Simulation summary

At the VASP (PBE+U) level, the Ge–Ge pair in GaN shows a level above the valence edge of 1.105 eV, a DLTS peak temperature of 693 K, a luminescence energy of 1.89 eV and a radiative electron capture coefficient of 1.74 10⁻¹³ cm³/s.

At the HSE06 with charge correction, band edges from PBE+U corrected to HSE06 level, Ca in a 700 nm Ga17In19N36 layer doped at 1 × 10¹⁸ cm⁻³ shows a level above the valence edge of 0.5189 eV.